Computed values

| Compound | Symmetry | System | Method | Calculated energy separation between the highest filled and lowest empty states [eV] |
|---|---|---|---|---|
| SnGe5Si8 | Cm | neutral Si vacancy (site 7 of 8), 28-atom cell | r²SCAN | 0.000 |